## SiHN(CH₃)₂ on the Mo/Si-terminated (110) surface of tetragonal MoSi₂
r2SCAN+rVV10//rev-vdW-DF2 results
remark: the same calculation in rev-vdW-DF2 missed its lab check
formation energy (against CH4(g), NH3(g), SiH4(g) and H2(g)): 0.38 eV

## molecule of O₂ occupying an interstice of an amorphous InGaZnO₄ network quenched at 3 kelvin per picosecond, adjacent to a void, where the 0 charge state is a spin-triplet O₂ molecule with one O coordinated to In at 2.58 Å and the other to no cation, EF at the conduction band edge, with respect to gaseous O₂
r²SCAN results
remark: a learned potential made the glass; not checked against measurements, and a related check on crystals missed; without dispersion; one site in one model
formation energy (charge 0): 0.77 eV
formation energy (charge -1): 0.12 eV
formation energy (charge -2): -0.28 eV

## CNH adsorbed on the Al-terminated Al₃Ta(110) surface
rev-vdW-DF2 results
remark: this method missed its lab check
formation energy (against CH4(g), NH3(g) and H2(g)): 2.30 eV

## interstitial H2O (molecular or as 2 OH) in a-In-Ga-Zn-O with In:Ga:Zn = 1:1:2, mean over sites beside voids, Fermi level at the conduction band minimum, against water vapour
DD-PBE0 results
remark: a learned potential made the glass; not checked against measurements, and a related check on crystals missed; without dispersion
formation energy (charge 0, as two hydroxyls): -1.07 eV
formation energy (charge 0, as a whole molecule): -0.48 eV

## CH3N(CH)CH3 adsorbed on Ru(0001)
r2SCAN+rVV10//rev-vdW-DF2 results
remark: the same calculation in rev-vdW-DF2 missed its lab check; some starts fell apart, so it may be short-lived
formation energy (against CH4(g), NH3(g) and H2(g)): 2.13 eV

## Si(CH₃)(N(C(CH₃)(NCH₃))(CH₃))* on Ir(111)
rev-vdW-DF2 results
remark: this method missed its lab check
formation energy (against CH4(g), NH3(g), SiH4(g) and H2(g)): 0.93 eV

## N on O's site in amorphous In-Ga-Zn oxide (In:Ga:Zn = 2:1:2), at an O site originally bonded to Zn at 2.03 Å, Zn at 2.08 Å, In at 2.11 Å, In at 2.25 Å, Fermi level at the conduction band minimum, against ½N2 and ½O2
HSE06 (relaxed in HSE06) results
remark: a learned potential made the glass; not checked against measurements, and a related check on crystals missed; one site in one model; the glass itself moved as HSE06 relaxed it
formation energy (charge +1): 5.29 eV
formation energy (charge -1): 3.89 eV

## a-In-Ga-Zn-O (In:Ga:Zn = 2:1:3) containing an H_i defect, mean over 4 sites with 1 In + 1 Zn around the site, Fermi level at the conduction band minimum, against ½H2
HSE06 results
remark: a learned potential made the glass; not checked against measurements
formation energy (charge -1, counting only the hydride at -1): 1.20 eV

## SiF adsorbed on the silicon-terminated (021) face of the C49 polymorph of TiSi₂ (a axis shortest, b axis longest)
RPBE//rev-vdW-DF2 results
remark: the same calculation in rev-vdW-DF2 missed its lab check
formation energy (against HF(g), SiH4(g) and H2(g)): -1.37 eV

## Al(CH₃) on the Al/Ir-terminated (110) surface of IrAl
r2SCAN+rVV10//rev-vdW-DF2 results
remark: the same calculation in rev-vdW-DF2 missed its lab check
formation energy (against Al(s), CH4(g) and H2(g)): -1.43 eV

## interstitial F in non-crystalline In-Zn oxide of metal ratio In:Zn = 1:2, site where it relaxes to a fluoride ion in the -1 charge state, F coordinated to two Zn (1.98, 2.03 Å) and one In (2.22 Å), Fermi level at the CBM, referenced to ½F₂
HSE06 (relaxed in HSE06) results
remark: a learned potential made the glass; not checked against measurements; one site in one model
formation energy (charge -1): -2.89 eV

## CHCC on N-terminated ε-TaN(10-11)
r2SCAN+rVV10//rev-vdW-DF2 results
remark: the same calculation in rev-vdW-DF2 missed its lab check
formation energy (against CH4(g) and H2(g)): 3.73 eV

## CHNH on W(110)
optB88-vdW//rev-vdW-DF2 results
remark: the same calculation in rev-vdW-DF2 missed its lab check
formation energy (against CH4(g), NH3(g) and H2(g)): -0.26 eV

## SiH₃ on Si-terminated TiSi(210) (b < c < a setting)
r2SCAN+rVV10//rev-vdW-DF2 results
remark: the same calculation in rev-vdW-DF2 missed its lab check
formation energy (against SiH4(g) and H2(g)): -1.01 eV

## RhCl(PF₃) on N/Rh(111) at an N precoverage of 6.0 atoms/nm², lateral cell area: 1.01 nm²
optB88-vdW//rev-vdW-DF2 results
remark: the same calculation in rev-vdW-DF2 missed its lab check on clean surfaces; the layer has a lower arrangement that the search missed
formation energy (against Rh(s), HCl(g), HF(g), PH3(g) and H2(g)): -3.11 eV
change in adsorption energy from the clean surface (positive if weaker): 0.32 eV

## interstitial C near the interface of SiO2 on the polar faces of 4H-SiC, 0.6 Å into the amorphous SiO2 from interface 2, the C face, (000-1), of 4H-SiC against SiO2, bonded to 1 C + 2 O at charge +2, bonded to 1 C + 1 H + 1 O + 1 Si at charge -2, Fermi level at the VBM of 4H-SiC, against graphite
HISS results
remark: one site in one model; not checked against measurements
formation energy (charge +2): 0.54 eV

## interstitially incorporated O₂ molecule in amorphous indium-zinc oxide (In:Zn molar ratio of 1:3), void-edge site that at charge 0 holds end-on triplet O₂, distal O not bonded to a metal, proximal O 2.27 Å from Zn, EF at the conduction band bottom, measured against gas-phase O₂
r²SCAN results
remark: a learned potential made the glass; not checked against measurements, and a related check on crystals missed; without dispersion; one site in one model
formation energy (charge 0): 0.87 eV
formation energy (charge -1): 0.28 eV

## CH₂N on Mo(111)
optB88-vdW//rev-vdW-DF2 results
remark: the same calculation in rev-vdW-DF2 missed its lab check
formation energy (against CH4(g), NH3(g) and H2(g)): 0.25 eV

## one Cl atom replacing one O atom in amorphous In-Ga oxide (In:Ga atomic ratio 1:2), O site, originally CN = 3 with r(O–Ga) = 1.84, 1.88 Å and r(O–In) = 2.17 Å, EC − EF = 0, w.r.t. ½Cl₂ and ½O₂
HISS results
remark: a learned potential made the glass; not checked against measurements; one site in one model
formation energy (charge +1): 2.65 eV

## interstitial F in non-crystalline In-Ga oxide of metal ratio In:Ga = 1:5, site of a twofold-coordinated fluoride anion at charge -1, F–Ga and F–In distances of 2.00 and 2.22 Å respectively, Fermi energy at the conduction band edge, with respect to ½F₂
r²SCAN results
remark: a learned potential made the glass; not checked against measurements; one site in one model
formation energy (charge -1): -3.15 eV

## adsorbed SiH₂Cl on the silicon-terminated (111) surface of CoSi₂ already bearing 6.3 CH₂CHCH₂ per square nanometer, lateral cell area: 1.12 nm²
optB88-vdW//rev-vdW-DF2 results
remark: the same calculation in rev-vdW-DF2 missed its lab check on clean surfaces; the surface itself rearranges; the layer rearranges into a higher form than its reference, and a lower one may exist; the search may have missed a lower arrangement of the layer
formation energy (against SiH4(g), HCl(g) and H2(g)): -0.51 eV
change in adsorption energy from the clean surface (positive if weaker): 1.21 eV

## CH₃CH₂CH₂ on Si-terminated HfSi(210) (b < c < a setting)
optB88-vdW//rev-vdW-DF2 results
remark: the same calculation in rev-vdW-DF2 missed its lab check
formation energy (against CH4(g) and H2(g)): 1.64 eV

## NbF adsorbed on the Si-terminated NbSi₂(10-12) surface
optB88-vdW//rev-vdW-DF2 results
remark: the same calculation in rev-vdW-DF2 missed its lab check
formation energy (against Nb(s), HF(g) and H2(g)): -1.86 eV

## CH3N(CH2)CH2 adsorbed on Al-terminated RuAl(100)
RPBE//rev-vdW-DF2 results
remark: the same calculation in rev-vdW-DF2 missed its lab check
formation energy (against CH4(g), NH3(g) and H2(g)): 3.42 eV